First-principles data

Calculations on substitutional Bi on the Si site (Bi<sub>Si</sub>) in sinoite (disilicon dinitride oxide) (charge 0, spin 1/2, about C1 symmetry, nucleus: Si with 1 O at 1.61 Å and 3 N at 1.68 to 1.75 Å, 4.83 Å from the atom with the most spin) with r2SCAN on HSE06 geometries yield a net spin on the atom (in its Voronoi cell) of 0.008 electrons.

With HSE06+D3(BJ)//r2SCAN+rVV10, we obtain for a lone Ga adatom on F/Si(111) with every first-layer Si atom bearing one F (remark: the same calculation in r2SCAN+rVV10 missed its lab check on metal adatoms; D3's coefficients switch near this geometry; the program warned about an electronic state; an idealized termination) an adsorption energy from the free atom (negative if bound) of -1.584 eV.

Calculations on gaseous ZnMe(SiMe3) (name: methyl(trimethylsilyl)zinc) with binary-encounter-Bethe (BEB) theory on G0W0 levels//ωB97X-D3(BJ) (remark: not checked against measurements) yield a total electron-impact ionization cross section at 10 eV of 0.366 Å², a total electron-impact ionization cross section at 12 eV of 1.22 Å², a total electron-impact ionization cross section at 15 eV of 3.41 Å², a total electron-impact ionization cross section at 20 eV of 8.09 Å², a total electron-impact ionization cross section at 30 eV of 14.4 Å² and a total electron-impact ionization cross section at 50 eV of 19.2 Å².

With HISS, we obtain for H_i in a-Al-Sn-Zn-O (Al:Sn:Zn = 1:2:4) (12 sampled sites that can trap electrons, Fermi level at the conduction band minimum) (remark: a learned potential made the glass; not checked against measurements) a share of sites whose stable charge is -1 of 50 % and a share of sites whose stable charge is +1 of 50 %.

Calculations on the band of the Ir-H stretch of IrH bonded to 9 Ir (one mode per cell) at the reacting site before the step Cl* + H* → HCl (earlier: HCl dissociates at a bond to H) on clean Ir(111) surface (1.0 nm² cell) with r2SCAN+rVV10 (remark: not checked against measurements) yield an infrared intensity (per cell, field normal to the surface) of 0.9 km/mol.

Calculations on H_i in a-In-Ga-Sn-O (In:Ga:Sn = 4:1:1) (Fermi level at the conduction band minimum, against ½H2) with DFT-r2SCAN (remark: a learned potential made the glass; not checked against measurements) yield a standard deviation over sites of the formation energy (charge +1) of 0.22 eV and a standard deviation over sites of the formation energy (charge -1, counting only the hydride at -1) of 0.39 eV.

With LAK with a full core hole on r2SCAN geometries, we obtain for an O atom (neighbours Ga at 1.84 Å (which has 4 O), Zn at 1.93 Å (4 O), In at 2.15 Å (5 O)) in amorphous indium gallium zinc oxide with an atomic ratio of In:Ga:Zn = 1:3:2 (defect-free, quenched sample 6, 1 eV broadening, energy scale calibrated to ZnO's measured peak) (remark: not checked against measurements; a learned potential made the glass) a peak cross-section of the O K-edge absorption (1st of 3 peaks) of 1.00 Mb, a peak cross-section of the O K-edge absorption (2nd of 3 peaks) of 0.58 Mb and a peak cross-section of the O K-edge absorption (3rd of 3 peaks) of 0.38 Mb.

Calculations on the band of the O-H stretch of hydrogen-bonded OH bonded to Si and Ta (one mode per cell) at the reacting site before the step Ta-O-H* + HfCl4 → Ta-O-HfCl3* + HCl (earlier: TaCl5 binds at O-H and loses Cl as HCl, then H2O replaces the grafted group's Cl with OH, releasing HCl (four times)) on α-cristobalite SiO2(101) with 4.9 single silanols per nm² (1.6 nm² cell) with DFT-PBEsol (remark: not checked against measurements; rough, from few k-points) yield an infrared intensity (per cell, summed over both in-plane directions) of 55 km/mol.

With BEEF-vdW on rev-vdW-DF2 geometries, we obtain for an ordered monolayer of the aminosilane C12H29NSi (O-H* + R-SiMe2(NMe2) → O-SiMe2R* + HNMe2, R = octyl) on hydroxylated wurtzite ZnO(0001), with 5.6 bridging OH per nm² (2.22 molecules per nm², 2 per cell) (remark: not checked against measurements; the polar slab has an unscreened field) a reaction energy per molecule (from the uncoated surface and the gas, negative if favourable) of -1.14 eV.

With r2SCAN+rVV10, we obtain for GaN in the flat-layer P6_3/mmc-type hexagonal structure (planarity imposed), with Be on 12.5% and Ge on 12.5% of cation sites (stress-free, one quasi-random Ga36Be6Ge6N48 cell) a mean Bader charge of Ga of 1.70 e, a mean Bader charge of Ge of 2.11 e, a mean Bader charge of Be of 1.74 e and a mean Bader charge of N of -1.75 e.

With r2SCAN-D4/SMD//B3LYP-D4, we obtain for the aqueous cleavage of the Si-H bond of Si-H at a corner of a ten-atom cage cut from silicon and capped with H, as on a (111) face (a cluster model of silicon) by F⁻ with NH4⁺ (3 further explicit waters, etchant at 1 mol/L, its parts already together, associative path) (remark: this method missed its lab check) a Gibbs energy of the reactant complex relative to the separated reactants (25 °C) of 30.2 kJ/mol, a Gibbs energy of the intermediate relative to the separated reactants (adduct, 25 °C) of 60.5 kJ/mol, a Gibbs energy of the second transition state relative to the separated reactants (Si-H breaks and H transfer, 25 °C) of 119.3 kJ/mol and a Gibbs energy of the product complex relative to the separated reactants (25 °C) of -1.7 kJ/mol.

Calculations on In migration by the vacancy mechanism in Ta2C (P-3m1) (on Ta's site, paired with a vacancy of Ta, rich limits set by the pure elements or spontaneous vacancies, ignoring other compounds) with RPBE on r2SCAN geometries (remark: the same calculation in r2SCAN missed its lab check; diffusion in real samples may be far faster) yield an activation energy of diffusion with equilibrium vacancies (Ta-rich) of 8.04 eV and an activation energy of diffusion with equilibrium vacancies (C-rich) of 7.05 eV.

With PBEsol (partly with r2SCAN force constants) + T-matrix, we obtain for interstitial P in MgO (Fm-3m) (charge -1) (remark: not checked against measurements; the defect's scattering is probably a little low; a charged defect's resonance can depend on the cell's size) a lowest resonant phonon-scattering frequency (sharp or broad, from the scattering phase shifts) of 3.6 THz.

With harmonic transition-state theory on rev-vdW-DF2, we obtain for CHCCHCHCHC* dissociation into CHCCH* and CHCHC* on the N/Ti-terminated TiN(100) surface (remark: this method missed its lab check on barriers) a log10 of the forward rate constant in s⁻¹ (200 °C) of -2.7, a log10 of the forward rate constant in s⁻¹ (300 °C) of 0.1, a log10 of the forward rate constant in s⁻¹ (400 °C) of 2.1 and a log10 of the backward rate constant in s⁻¹ (300 °C, per site at unit coverages) of 8.6.

With HSE06 on r2SCAN geometries, we obtain for an O atom (bonded to 4 Zn; 3.99 Å from the defect) at interstitial H (charge -1; as a hydroxyl; nearest metals Zn at 2.4 Å, Zn at 2.6 Å, Zn at 2.7 Å, Zn at 2.9 Å and Zn at 3.0 Å) in a-InZnO (In:Zn = 1:5) (remark: such values missed their lab check; a learned potential made the glass; it may ionize in a larger cell; metals trap two of the electrons, and in HSE06 such forms are almost never as stable as charge +1) a quadrupole coupling C_Q of ¹⁷O of -1.92 MHz.

Calculations on an N vacancy with added H near the interface of Si3N4 on the polar faces of GaN (1.2 Å into the amorphous Si3N4 from interface 1, the Ga face, (0001), of GaN against Si3N4) with TASK (remark: one site in one model; a metastable level in HSE06; the same calculation in HSE06 missed its lab check) yield a transition level above valence band of GaN (+1/0) of 1.39 eV.